| Formula | Space group | System | Method | Remark | Semi-local DFT electron affinity (EA) [eV] | Ionisation energy I at the semilocal level [eV] |
|---|---|---|---|---|---|---|
| La3SnO6 | R-3 | (0001) slab | r²SCAN+rVV10 | - | 1.47 | 3.93 |
| Sr2LaSbO6 | P21/c | (001) surface | r²SCAN | edges about 1.0 eV deeper on a face of like energy | 0.35 | 4.91 |